The ligand transfer F* + NbCl5 → Cl* + NbFCl4, which hands Cl to a top Hf atom (originally bonded to 6 F) on HfF4(100) (1.52 nm² cell) was studied in r2SCAN+rVV10, where its product-state length of the new Cl-Hf bond equals 2.30 Å.